Simulation summary

Compound & Space group & Case & Method & Remark & Result \\
\hline
ordered In$_{0.25}$Al$_{0.75}$Bi & Cm & - & GAM & - & formation energy from the elements 0.50 eV/atom \\
Zn$_2$MgSrGe$_2$ & P$\bar{3}$m1 & ε$_{biax}$ = -1.6% in the (0001) plane & r²SCAN & without LO-TO splitting & highest Γ-point phonon frequency 244 cm-1 \\